Simulation summary

At the r2SCAN+rVV10 level, trigonal PtAu₂ (space group P-3m1) shows a ΔEf of 0.01 eV per atom. At the r²SCAN level, monoclinic MgSbF₅ (space group P2₁/c) shows a volume per atom of 13.7 Å^3/atom. At the r²SCAN level, cubic ordered W₀.₁₂₅Mo₀.₈₇₅ (space group Im-3m) shows a modulus of rigidity of 132 GPa and a modulus of elasticity in tension of 342 GPa. At the r2SCAN+rVV10 level, K2NiF4-type potassium tetrafluorozincate shows a modulus of rigidity of 24 GPa and a modulus of elasticity in tension of 64 GPa. At the r²SCAN level, the (10-10) face of hexagonal W₃Fe₂Si₃ (space group P6₃/mcm) shows a surface energy σ of 2.02 J/m^2. At the r²SCAN level, the (112) surface of Pd4AuCd3 (space group Pmmm) shows a surface energy σ of 1.15 J/m^2. At the r²SCAN level, the (010) face of orthorhombic Ca₂Rh₄PtB₄ (space group Fmmm) shows a surface energy σ of 1.59 J/m^2. At the PBEsol level, the (001) face of orthorhombic Ta₅Au (space group Cmmm) shows a surface energy σ of 2.55 J/m^2.